* Na2InGaSe4 (space group I-4): r2SCAN+D3(BJ)-ATM+SOC calculated smallest direct gap 2.111 eV
* Ni5AsTe2 (space group I4/mmm), sheet, 3 layers: HSE06+D3(BJ) density of states within about 0.2 eV of the Fermi energy 0.393 states/eV per atom